Computed values

With rev-vdW-DF2//r2SCAN+rVV10, we obtain for tricarbonyl(trimethylenemethane)ruthenium adsorbed on a full inhibitor layer of aniline (bound by aniline → C6H6N* + ½ H2; 5.4 per nm²), less one molecule per cell, on Cu(111) (clean surface) (supercell area of 1.48 nm²) (remark: not checked against measurements) an E<sub>ads</sub> of the molecule (negative = bound) of -0.43 eV. Calculations on dicarbonyl(methylcyclopentadienyl)(nitrosyl)molybdenum adsorbed on a full inhibitor layer of acetic acid (bound by AcOH → C2H3O2* + ½ H2; 7.4 per nm²) on W(110) (clean surface) (supercell area of 1.48 nm²) with optB88-vdW//r2SCAN+rVV10 (remark: not checked against measurements) yield an E<sub>ads</sub> of the molecule (negative = bound) of -0.65 eV. With optB88-vdW//r2SCAN+rVV10, we obtain for HfI4 adsorbed on a full inhibitor layer of acetic acid (bound by AcOH → C2H3O2* + ½ H2; 7.6 per nm²), less one molecule per cell, on Ru(0001) (clean surface) (supercell area of 1.57 nm²) (remark: not checked against measurements) an E<sub>ads</sub> of the molecule (negative = bound) of -0.59 eV. Calculations on acetic acid adsorbed on methyl-terminated amorphous SiO<sub>2</sub> with residual OH (2.8 Si-CH<sub>3</sub> and 1.4 OH per nm²), a model of SiOCH (supercell area of 1.45 nm²) with HSE06-D3(BJ)//r2SCAN+rVV10 (remark: not checked against measurements; a lower, reacted state exists; one patch of a glass that a learned potential made; the slab may have a lower form) yield an E<sub>ads</sub> of the molecule (negative = bound) of -0.86 eV. With rev-vdW-DF2//r2SCAN+rVV10, we obtain for tricarbonyl(2,3-dimethylbutadiene)ruthenium adsorbed on a full inhibitor layer of ethanol (bound by EtOH → C2H5O* + ½ H2; 6.7 per nm²) on bare TiN(100) (1.78 nm² cell) (remark: not checked against measurements) an E<sub>ads</sub> of the molecule (negative = bound) of -0.38 eV. With ωB97M-V//r2SCAN+rVV10, we obtain for (cyclopentadienyl)tris(dimethylamido)hafnium adsorbed on a full inhibitor layer of methanesulfonic acid (bound by MeSO3H + OH* → CH3SO3* + H2O; 4.2 per nm²), less one molecule per cell, on amorphous HfO<sub>2</sub> film surface with an areal OH density of 6.7/nm² (supercell area of 1.19 nm²) (remark: not checked against measurements; one patch of a glass that a learned potential made; the reference layer relaxed to a lower form) an E<sub>ads</sub> of the molecule (negative = bound) of -1.04 eV. Calculations on TiCl4 adsorbed on a full inhibitor layer of acetic acid (bound by AcOH + NH2* → C2H3O2* + NH3; 4.3 per nm²) on NH<sub>2</sub>/NH-terminated amorphous Si<sub>3</sub>N<sub>4</sub> (4.3 NH<sub>2</sub>/nm², 4.3 NH/nm²) (supercell area of 1.16 nm²) with rev-vdW-DF2//r2SCAN+rVV10 (remark: not checked against measurements; one patch of a glass that a learned potential made; the slab has a lower form) yield an E<sub>ads</sub> of the molecule (negative = bound) of -0.79 eV. Calculations on bis(tert-butylimido)bis(dimethylamido)molybdenum adsorbed on a full inhibitor layer of (dimethylamino)trimethylsilane (bound by SiMe3(NMe2) + H* → SiC3H9* + C2H7N; 2.7 per nm²), less one molecule per cell, on amorphous Al<sub>2</sub>O<sub>3</sub> film surface with an areal OH density of 7.2/nm² (supercell area of 1.11 nm²) with HSE06-D3(BJ)//r2SCAN+rVV10 (remark: not checked against measurements; crowded by its periodic images; one patch of a glass that a learned potential made; the slab has a lower form) yield an E<sub>ads</sub> of the molecule (negative = bound) of -1.22 eV.